[r2SCAN+rVV10] LaF3 (0001), ligand transfer F* + GaCl3 → Cl* + GaFCl2, which hands Cl to a top La atom (originally bonded to 9 F), 1.33 nm^2 surface supercell: r(Cl-La) at the TS, bond formed = 2.78 Å, r(Ga-F) at the TS, bond formed = 1.86 Å, interatomic Ga-Cl distance in the activated complex (bond cleaved by the reaction) = 3.13 Å, lower bound on the imaginary-mode wavenumber of the transition state = 56 cm⁻¹